Simulation summary

An arsenic–gallium divacancy in GaAs (charge +1, spin 1/2, about Cs symmetry, nucleus: As with 4 Ga at 2.45 to 2.47 Å, 4.06 Å from the atom with the most spin) was studied in HSE06 (remark: sensitive to the k-mesh; rough, as it's sensitive to the k-mesh), where its quadrupole coupling constant e²qQ/h of ⁷⁵As equals 11.3 MHz and its electric field gradient asymmetry parameter equals 0.54.
A defect pair of a substitutional As impurity at the Si site and a substitutional P impurity at the Si site in α-quartz SiO2 (No. 154) (charge +1, spin 1/2, about C1 symmetry, nucleus: As with 4 O at 1.72 to 2.01 Å, part of the defect and with the most spin) was studied in HSE06 (remark: this charge is never the stable one), where its quadrupole coupling constant e²qQ/h of ⁷⁵As equals -103 MHz, its electric field gradient asymmetry parameter equals 0.17, its atomic spin population (Voronoi partitioning) equals 0.388 electrons, its s-projected spin magnetization within the atom's PAW sphere equals 0.184 electrons, its spin-up minus spin-down p occupation in the atom's PAW sphere equals 0.100 electrons and its N_d↑ − N_d↓ in the atom's PAW sphere equals 0.007 electrons.
A defect pair of a substitutional As impurity at the Si site and H at an interstitial site in 4H-SiC (4H polytype, charge +1, spin 1/2, on the quasi-cubic site of Si, about Cs symmetry, nucleus: As with 3 C at 1.92 Å, part of the defect and with the most spin) was studied in HSE06 (remark: this charge is never the stable one), where its quadrupole coupling constant e²qQ/h of ⁷⁵As equals 10.2 MHz, its electric field gradient asymmetry parameter equals 0.82, its atomic spin population (Voronoi partitioning) equals 0.377 electrons, its s-projected spin magnetization within the atom's PAW sphere equals 0.070 electrons, its spin-up minus spin-down p occupation in the atom's PAW sphere equals 0.219 electrons and its N_d↑ − N_d↓ in the atom's PAW sphere equals -0.001 electrons.
Within DD-PBE0 on HSE06 geometries, As on Si's site next to Pt on Si's site in diamond cubic Si (Fd-3m) (charge -1, spin 1, about C3v symmetry, nucleus: As with 3 Si at 2.37 Å and 1 Pt at 2.42 Å, part of the defect, 2.42 Å from the atom with the most spin) (remark: the ground state is unsure; sensitive to the k-mesh) is found to have a quadrupole coupling constant e²qQ/h of ⁷⁵As of -111 MHz and an atomic spin population (Voronoi partitioning) of 0.033 electrons.
A substitutional As impurity at the Zr site in m-ZrO2 (charge 0, spin 1/2, about C1 symmetry, nucleus: As with 4 O at 1.78 to 2.15 Å, part of the defect and with the most spin) was studied in HSE06 (remark: this charge is never the stable one), where its quadrupole coupling constant e²qQ/h of ⁷⁵As equals -82.5 MHz, its electric field gradient asymmetry parameter equals 0.18, its atomic spin population (Voronoi partitioning) equals 0.354 electrons, its s-projected spin magnetization within the atom's PAW sphere equals 0.196 electrons and its spin-up minus spin-down p occupation in the atom's PAW sphere equals 0.110 electrons.
Within PBEsol on HSE06 geometries, a substitutional As impurity at the Al site in AlN (charge -1, spin 1/2, about Cs symmetry, nucleus: As with 2 N at 1.95 Å, part of the defect and with the most spin) (remark: this charge is never the stable one) is found to have a quadrupole coupling constant e²qQ/h of ⁷⁵As of -162 MHz and an atomic spin population (Voronoi partitioning) of 0.430 electrons.
Within r²SCAN on HSE06 geometries, a substitutional As impurity at the O site in β-Ga2O3 (No. 12) (charge 0, spin 1/2, on the O site with 3 Ga at a mean 1.91 Å, about Cs symmetry, nucleus: As with 3 Ga at 2.26 to 2.34 Å, part of the defect and with the most spin) (remark: this charge is never the stable one) is found to have a quadrupole coupling constant e²qQ/h of ⁷⁵As of 245 MHz and an atomic spin population (Voronoi partitioning) of 0.587 electrons.
Within DD-PBE0 on HSE06 geometries, a substitutional As impurity at the O site in monoclinic HfO2 (No. 14) (charge 0, spin 1/2, on the O site with 3 Hf at a mean 2.08 Å, about C1 symmetry, nucleus: As with 4 Hf at 2.46 to 2.79 Å and 3 O at 2.59 to 2.79 Å, part of the defect and with the most spin) (remark: this charge is never the stable one) is found to have a quadrupole coupling constant e²qQ/h of ⁷⁵As of 270 MHz and an atomic spin population (Voronoi partitioning) of 0.567 electrons.